Compound; Symmetry; Method; Refractive index in the long-wavelength limit; High-frequency dielectric constant; Real part of the complex refractive index at 589 nm; Birefringence Δn at long wavelengths; Optical birefringence at 589 nm; Constringence; observed
CaCl2; Pbca; r²SCAN shifted to the HSE06 gap; 1.72; 2.97; 1.75; 0.005; 0.005; 47; CaCl2 (phase not stated): refractive index = 1.52 (orthorhombic)